First-principles data

* α-quartz silicon(IV) oxide, Bi_Si: r2SCAN with HSE06 band edges + a polaron self-interaction correction (remark: spin-orbit coupling matters here, and is left out; may be too deep; a charge may not be stable; the host's gap may be too narrow; this method missed its lab check) transition level above valence band (0/-1) 3.63 eV, transition level below conduction band (0/-1) 4.16 eV
* amorphous indium gallium zinc oxide with an atomic ratio of In:Ga:Zn = 2:1:1, O atom (bonded to 3 In; to 4 In without the defect; 3.77 Å from the defect) at an O vacancy holding one H (charge -1; as H on metal; the missing O was bonded to 3 In and 1 Ga; nearest metals In at 1.8 Å, In at 2.4 Å, Ga at 2.6 Å, In at 3.5 Å and In at 3.6 Å): LAK on r2SCAN geometries (remark: such values missed their lab check; a learned potential made the glass; it may ionize in a larger cell; metals trap two of the electrons, and in HSE06 such forms are almost never as stable as charge +1; includes a lasting rearrangement of the glass) quadrupole coupling C_Q of ¹⁷O 3.04 MHz
* cyclo[CH2CH2CH2CHCH] adsorbed on Ni-terminated δ-Ni2Si(100) (axes b < a < c): detailed balance with unit sticking on optB88-vdW//rev-vdW-DF2 (remark: the same calculation in rev-vdW-DF2 missed its lab check on binding energies) log10 of the desorption rate constant in s⁻¹ (200 °C) 1.5, log10 of the desorption rate constant in s⁻¹ (300 °C) 4.2, log10 of the desorption rate constant in s⁻¹ (400 °C) 6.1
* gas-phase reaction SiCl4(NMe3) → SiCl4 + NMe3: CCSD(T)//PBE0-D3(BJ) (remark: not checked against measurements; a ligand is only loosely held) bond dissociation enthalpy at 298 K 18.4 kJ/mol
* F⁺ fragment ion production via e⁻ + TiF(OH)₂ → Ti(OH)₂ + F⁺ + 2e⁻ in the gas phase: B2GP-PLYP-D3(BJ)//ωB97X-D3(BJ) (remark: not checked against measurements) thermochemical threshold energy at 0 K 23.69 eV
* Pt(111) with 3.7×10¹⁴ cm⁻² F adsorbed on the terrace, etch step *PtF2 + *F → PtF3(g) (the Pt is an adatom, and takes F from the terrace), 1.07 nm² supercell: rev-vdW-DF2//r2SCAN+rVV10 (remark: not checked against measurements; its electronic state is in doubt) reaction energy (to the adsorbed products, before desorption) -0.30 eV
* GaN (space group P63mc), Si on Ga's site at the perfect basal screw dislocation, Burgers vector 1/3⟨11-20⟩, line along ⟨11-20⟩, core structure: shuffle set, in the middle of a six-membered ring, one defect per 12.7 Å of line: r2SCAN (remark: this method missed its lab check in Si) binding energy to the dislocation (positive if they attract, Fermi level 0.16 eV above the valence band) 0.11 eV, binding energy to the dislocation (positive if they attract, Fermi level 2.15 eV above the valence band) 0.11 eV
* α-aluminum(III) oxide, Be_Al, charge state +3, off-center Be, free-carrier scattering neglected, defect concentration 1×10²⁰ cm⁻³, directionally averaged: HSE06 (partly with r2SCAN force constants) + T-matrix and Boltzmann transport (remark: the same calculation in r2SCAN missed its lab check on dopants that give free carriers; the defect's scattering is probably a little low) lattice thermal conductivity at 300 K (free paths limited by boundaries to 20 nm) 10.1 W/(m K), lattice thermal conductivity at 300 K (free paths limited by boundaries to 100 nm) 15.7 W/(m K), lattice thermal conductivity at 300 K (free paths limited by boundaries to 1000 nm) 23.0 W/(m K)